Within r²SCAN, the 119Sn Mössbauer spectrum of Sr2NiRhSn4 [Amm2] is found to have an average Mössbauer isomer shift (IS) referenced to CaSnO3 or SnO2 of 1.97 mm/s.
Within r²SCAN, the Mössbauer hyperfine parameters of 119Sn in Sn2Mg2Rb3Cs [No. 6] is found to have an average Mössbauer isomer shift (IS) referenced to CaSnO3 or SnO2 of 2.08 mm/s.
The Mössbauer hyperfine parameters of 119Sn in Sn4Ag6Ba [No. 187] was studied in r²SCAN, where its average Mössbauer isomer shift (IS) referenced to CaSnO3 or SnO2 equals 2.10 mm/s.
The Mössbauer hyperfine parameters of 119Sn in Sn8TiLa4 [No. 25] was studied in r²SCAN, where its average Mössbauer isomer shift (IS) referenced to CaSnO3 or SnO2 equals 2.17 mm/s.
The Mössbauer hyperfine parameters of 119Sn in Sn4Pd2Ir [No. 166] was studied in r²SCAN, where its average Mössbauer isomer shift (IS) referenced to CaSnO3 or SnO2 equals 1.99 mm/s.
The Mössbauer hyperfine parameters of 119Sn in Sn3RhY [No. 107] was studied in r²SCAN, where its average Mössbauer isomer shift (IS) referenced to CaSnO3 or SnO2 equals 2.03 mm/s.
The Mössbauer hyperfine parameters of 119Sn in Sn3FeTi5 [No. 57] was studied in r²SCAN, where its average Mössbauer isomer shift (IS) referenced to CaSnO3 or SnO2 equals 1.69 mm/s.
The Mössbauer hyperfine parameters of 119Sn in Sn6Ir4Ba [No. 121] was studied in r²SCAN, where its average Mössbauer isomer shift (IS) referenced to CaSnO3 or SnO2 equals 1.81 mm/s.
Within r²SCAN, the Mössbauer hyperfine parameters of 119Sn in Sn3Y4La2O2 [No. 139] is found to have an average Mössbauer isomer shift (IS) referenced to CaSnO3 or SnO2 of 1.77 mm/s.
The Mössbauer hyperfine parameters of 119Sn in Sn2AlLa2 [No. 12] was studied in r²SCAN, where its average Mössbauer isomer shift (IS) referenced to CaSnO3 or SnO2 equals 1.87 mm/s.
Within r²SCAN, the Mössbauer hyperfine parameters of 119Sn in Sn3Pt12Ta [No. 123] is found to have an average Mössbauer isomer shift (IS) referenced to CaSnO3 or SnO2 of 1.38 mm/s.
Within r²SCAN, the Mössbauer hyperfine parameters of 119Sn in Sn2In3Ba [No. 12] is found to have an average Mössbauer isomer shift (IS) referenced to CaSnO3 or SnO2 of 2.16 mm/s.
Within r²SCAN, the Mössbauer hyperfine parameters of 119Sn in Sn6ScLi5 [No. 10] is found to have an average Mössbauer isomer shift (IS) referenced to CaSnO3 or SnO2 of 2.28 mm/s.
Within r²SCAN, the Mössbauer hyperfine parameters of 119Sn in Sn2V3Ti3 [No. 25] is found to have an average Mössbauer isomer shift (IS) referenced to CaSnO3 or SnO2 of 1.47 mm/s.
The Mössbauer hyperfine parameters of 119Sn in Sn3GaPt2Sr2 [No. 8] was studied in r²SCAN, where its average Mössbauer isomer shift (IS) referenced to CaSnO3 or SnO2 equals 2.02 mm/s.
Within r²SCAN, the Mössbauer hyperfine parameters of 119Sn in Sn4Ag3 [No. 12] is found to have an average Mössbauer isomer shift (IS) referenced to CaSnO3 or SnO2 of 2.51 mm/s.
The Mössbauer hyperfine parameters of 119Sn in Sn4AgMg5 [No. 123] was studied in r²SCAN, where its average Mössbauer isomer shift (IS) referenced to CaSnO3 or SnO2 equals 2.47 mm/s.
The 119Sn Mössbauer spectrum of LaRhAuSn2 [P4/nmm] was studied in r²SCAN, where its average Mössbauer isomer shift (IS) referenced to CaSnO3 or SnO2 equals 1.71 mm/s.
The 119Sn Mössbauer spectrum of Ba3Sn13 [Amm2] was studied in r²SCAN, where its average Mössbauer isomer shift (IS) referenced to CaSnO3 or SnO2 equals 2.61 mm/s.
Within r²SCAN, the Mössbauer hyperfine parameters of 119Sn in Sn3La7C2 [No. 65] is found to have an average Mössbauer isomer shift (IS) referenced to CaSnO3 or SnO2 of 1.88 mm/s.
The Mössbauer hyperfine parameters of 119Sn in Sn4Au3Ba2Ge [No. 115] was studied in r²SCAN, where its average Mössbauer isomer shift (IS) referenced to CaSnO3 or SnO2 equals 2.11 mm/s.
The Mössbauer hyperfine parameters of 119Sn in Sn13Sr3 [No. 38] was studied in r²SCAN, where its average Mössbauer isomer shift (IS) referenced to CaSnO3 or SnO2 equals 2.61 mm/s.
The Mössbauer hyperfine parameters of 119Sn in Sn5Rh3Ca2 [No. 36] was studied in r²SCAN, where its average Mössbauer isomer shift (IS) referenced to CaSnO3 or SnO2 equals 1.89 mm/s.
The Mössbauer hyperfine parameters of 119Sn in Sn7Ni2Nd3 [No. 65] was studied in r²SCAN, where its average Mössbauer isomer shift (IS) referenced to CaSnO3 or SnO2 equals 2.05 mm/s.